Compound  Symmetry  Case  Method  Remark  Result
solid Cr(C9H10S)(CO)3 (C9H10S has SMILES CC1SCc2ccccc21)  -  molecular crystal, space group P21, 2 formula units per primitive cell  PBE0-D4//rev-vdW-DF2  the same calculation in rev-vdW-DF2 missed its lab check on differences between like compounds; melting and decomposition are ignored; this method overstates metal-organics' vapor pressures, on average over tenfold  log10 vapour pressure (Pa) at 25 °C -2.3; log10 vapour pressure (Pa) at 100 °C 1.5; log10 vapour pressure (Pa) at 150 °C 3.2; log10 vapour pressure (Pa) at 200 °C 4.6; temperature for a sublimation pressure of 1 Torr 390 K
step Rh(CH2CHCH2)3* + O* → Rh(CH2CHCH2)2* + CH2CH(CH2)O* on Rh(211) with a preadsorbed O coverage of 7.9 nm⁻²  -  1.78 nm² cell  harmonic transition-state theory on RPBE//rev-vdW-DF2  the layer rearranges into a higher form than its reference, and a lower one may exist; the barrier may be far too high, as the path may not begin at the reactant's lowest pose; the surface itself rearranges; only an estimate, as no saddle converged; may be too fast, as any rise to the separated fragments isn't counted  log10 of the forward rate constant in s⁻¹ at 200 °C, per site at unit coverages -9.9; log10 of the forward rate constant in s⁻¹ at 300 °C, per site at unit coverages -5.7; log10 of the forward rate constant in s⁻¹ at 400 °C, per site at unit coverages -2.7
first transition state in the aqueous cleavage of the Si-O bond of Si(CH3)(OH)2-OSi(OH)3 (a cluster model of a low-k organosilicate) by HO2⁻ (keeping its O-O bond)  -  3 further explicit waters, etchant at 1 mol/L, associative path; at this point: Si-O forms  ωB97M-V/SMD//B3LYP-D4  -  Wiberg bond order between the central Si and the leaving O 0.69; IAO atomic charge at the Si centre 1.81 e; IAO charge q(O) of the leaving atom -1.02 e; Si-O Wiberg bond order (forming bond) 0.21
alpha-Al2O3  -  F at the O position paired with Mg at the Al position, charge -1, spin 1/2, about C1 symmetry, nucleus: O with 4 Al at 1.85 to 1.98 Å, 1.87 Å from the atom with the most spin  r²SCAN on HSE06 geometries  this charge is never the stable one  ¹⁷O quadrupole coupling constant 2.12 MHz; site spin magnetisation (Voronoi-cell integration) 0.060 electrons
4H-SiC(0001), with one H on each top Si atom, after replacing 12.2 H per nm² by I  -  reaction H(surface) + HI(g) → I(surface) + H2(g), 0.98 nm² cell  (RPA+rSE)@PBEsol//r²SCAN+rVV10  r2SCAN+rVV10 missed its lab check on metals; a rebuilt layer, which a real surface needn't reach; on the hexagonally stacked one of this polytype's two terraces  average reaction energy from zero to this coverage 0.65 eV
monoclinic ZrO2  P21/c  Au at the Zr position, net spin 1 μB at charge -2 and 0 μB at charge -3, in a metastable form at charge -3  HISS  the host also self-traps holes; such values missed their lab check  photoluminescence linewidth at 0 K for recombination of a valence-band hole with the defect in charge state -3 0.52 eV
the reactant complex of the gas-phase silylation Ti(N(CH3)2)4 + SiH2Cl2 → Ti(N(CH3)2)3(SiHCl2) + HN(CH3)2  -  singlet  r²SCAN-D4//ωB97X-D3(BJ)  not checked against measurements  ΔH_298 with respect to the isolated reactants -22.0 kJ mol⁻¹
inward hopping of S at the Si termination of NiSi2(111)  -  2.0 S atoms/nm², from its most stable site on the surface to that up to 2.58 Å deep  r²SCAN+rVV10 + harmonic transition-state theory on rescaled rev-vdW-DF2 geometries and vibrations  not checked against measurements; the saddle leads to a state with a displaced host atom  log₁₀ rate constant (s⁻¹) at 200 °C -36.4; log₁₀ rate constant (s⁻¹) at 300 °C -27.9; log₁₀ rate constant (s⁻¹) at 400 °C -21.9
Ru on the Ti site at the (113) twin boundary in C54 TiSi2  -  most stable site, one solute atom per 0.72 nm², with a the shortest axis and c the longest  r2SCAN  -  d_min(Ru-Si) at the Ru solute 2.39 Å; d_min(Ru-Ti) at the Ru solute 3.10 Å; net Bader charge of the Ru solute -1.01 e; Ru solute Voronoi volume 13.7 Å³
Mo3Si (molybdenum silicide)  Pm-3n  Os at the Si position, rich limits set by the pure elements or spontaneous vacancies, ignoring other compounds  r2SCAN  not checked against measurements  dissolution energy of Os from bulk Os (Mo-rich) 0.55 eV; dissolution energy of Os from bulk Os (Si-rich) 1.87 eV
gas-phase reaction CH2CCHCHCHCCH → CH2CCHCCCCH + H2  -  -  RPBE//PBE0-D3(BJ)  not checked against measurements  heat of reaction, ΔH, at 298 K 151.5 kJ mol⁻¹
hydrogenated amorphous silicon carbide (SiC:H) with 42% H (modelled as Si40C44H60)  -  reaction Si-CH3 + CH3OH → Si-OCH3 + CH4 of one molecule with one Si-CH3 bond, lowest found in a search over such bonds  PBE0-D3(BJ) on r²SCAN+rVV10 geometries  barely checked against measurements; the glass is a bond-switching model; probably about 0.2 eV too low, to judge by coupled cluster on molecules  TS energy (relative to the isolated molecule and bare glass) 1.65 eV
pristine AlN(10-10)  -  ordered monolayer of the phosphonic acid C6H6F9O3P (R-PO(OH)2 → RPO3H* + H*, R = 1H,1H,2H,2H-perfluorohexyl, H* on a surface anion), 2.16 molecules per nm², 1 per cell  optB88-vdW on rev-vdW-DF2 geometries  this kind of calculation missed its lab check; such changes were mostly too negative; protons moved, so the layer isn't quite the equation's product  work function change upon coating (vacuum level shift, no band bending) 1.29 eV
V_O near the a-ZrO2/a-SiO2 interface  -  2.0 Å into the amorphous ZrO2 from interface 2, at a site bonded to 3 Zr  HSE06  one site in one model; a metastable level; the glass itself may hold the carrier; not converged with the cell's size; this method missed its lab check; includes rebonding  ε_vert(0→+1) − E_VBM(a-ZrO2) 3.28 eV; Franck-Condon shift in the final state of the 0 → +1 charge transition 1.26 eV; ΔQ (+1/0) 6.0 amu^½ Å
α-quartz SiO2  P3221  C at the O position paired with Zr at the Si position, in its lowest form at each charge  DD-r²SCAN  depends on the cell's size; not checked against measurements  relaxation volume for q = +2, E_F at the VBM 5.0 Å³; defect relaxation volume in charge state +2 at E_F = E_CBM 46.4 Å³; ∂E^f/∂ε_biax, (001) plane, tensile ε > 0, q = +2, E_F = VBM -65 meV/%; strain sensitivity of the defect formation energy under [100] uniaxial tensile stress, signed minimum over orientations (q = +2, Fermi level at VBM) -154 meV/%; max. dE_f/dε over orientations (uniaxial stress ∥ [100], tensile ε > 0, q = +2, E_F = E_VBM) 68 meV/%
silicon vacancy close to the interface between a SiO2 overlayer and 4H-SiC(1-100)  -  1.0 Å into the 4H-SiC from interface 1, at a site bonded to 3 C + 1 O  TASK  one site in one model; the defect moves or rebonds away from this site; includes a wider rearrangement of the stack; the same calculation in HSE06 missed its lab check  E_t − E_v (+2/+1), 4H-SiC 1.22 eV; E_t − E_v (+1/0), 4H-SiC 0.77 eV; E_t − E_v (0/-1), 4H-SiC 2.00 eV
amorphous In-Ga-Zn oxide (In:Ga:Zn = 1:3:2)  -  O atom (bonded to 1 In and 2 Ga at 1.84 to 2.22 Å), defect-free, quenched sample 8  LAK on r²SCAN geometries  such values missed their lab check; a learned potential made the glass  electric quadrupole coupling constant C_Q of the O-17 nucleus 4.03 MHz
reaction between H3PO4 and Ti(OH)3(OSiF3) in aqueous solution giving SiF3(OP(O)(OH)2) and Ti(OH)4  -  undissociated molecules at 1 mol/L in pure water, no explicit solvent  LC-ωPBE-D3(BJ)/SMD//B3LYP-D4  checked against only a few measurements  free-energy change ΔG from reactants to products at 25 °C 42.3 kJ mol⁻¹
reaction Ru(Me-amd)2(CO)2* + O* → Ru(Me-amd)2(CO)* + CO2* on Ru(0001) precovered with 7.5 O per nm²  -  1.59 nm² cell, Me-amd: N,N'-dimethylacetamidinate  r²SCAN+rVV10//rev-vdW-DF2  the same calculation in rev-vdW-DF2 missed its lab check on clean surfaces' barriers; the barrier may be far too high, as the path may not begin at the reactant's lowest pose; the barrier may be too low, as DFT didn't follow the whole path; DFT didn't follow the whole path  activation energy E_a (reference: reactants adsorbed separately) 1.90 eV
diamond:Si (Fd-3m host, 3.12% Si occupancy of the C sites, 5.5×10²¹ dopants per cm³)  -  periodic array of neutral dopants, at the undoped r2SCAN lattice, no spin-orbit coupling  LAK on r²SCAN geometries  not checked against measurements  ΔE_V on doping (host-core aligned) 0.236 eV; Bloch character retained by the valence band edge 91 %; percentage contribution of silicon to the valence band maximum (VBM) 5.9 %; host-core-aligned shift of the conduction band minimum (CBM) with doping -0.080 eV; CBM spectral weight 95 %; fraction of the conduction band edge state on silicon 8.7 %
GaN(10-10), with one NH2 on each top Ga and one H on each top N  -  reaction N-H* + WF6 → N-WF5* + HF (first ligand exchange), 0.99 nm² cell  transition-state theory on rev-vdW-DF2//r²SCAN+rVV10  r2SCAN+rVV10 missed its lab check on barriers; other bonds change too  log10 reaction rate (s⁻¹ per free site, from the gas, 1 Torr, 400 °C) 3.9; log10 surface reaction rate constant (s⁻¹, from the adsorbed state, 100 °C) 3.1; log10 surface reaction rate constant (s⁻¹, from the adsorbed state, 200 °C) 5.2; log10 surface reaction rate constant (s⁻¹, from the adsorbed state, 300 °C) 6.6; log10 surface reaction rate constant (s⁻¹, from the adsorbed state, 400 °C) 7.6
pre-reaction complex for the gas-phase abstraction reaction Al(C2H5)3 + Cl → Al(C2H4)(C2H5)2 + HCl  -  doublet  ωB97X-D3(BJ)  -  length of the C–H bond that is cleaved in the reaction 1.10 Å; MBO(C–H) for the bond broken during the reaction 0.96; Cl-H internuclear distance for the bond formed in going from reactants to products 3.13 Å; Mayer bond order for the chlorine–hydrogen bond established in the course of the reaction 0.00
ZB InP  -  antisite In on the P sublattice, charge -2, atom: P with 4 In at 2.52 to 2.59 Å, 4.3 Å from the defect  HSE06 ΔSCF on r²SCAN geometries  such values missed their lab check, which had only other elements; one k-point can split like atoms by about 0.3 eV  E_B(P 2p) − E_B(P 2p, perfect crystal) -0.59 eV
gaseous MoClI  -  name: chloroiodomolybdenum  binary-encounter-Bethe (BEB) theory on G0W0 levels//ωB97X-D3(BJ)  not checked against measurements  σ_ion (total, electron impact, 70 eV) 14.8 Å²; σ_ion (total, electron impact, 100 eV) 13.9 Å²; σ_ion (total, electron impact, 200 eV) 10.5 Å²; σ_ion (total, electron impact, 500 eV) 5.92 Å²; σ_ion (total, electron impact, 1000 eV) 3.53 Å²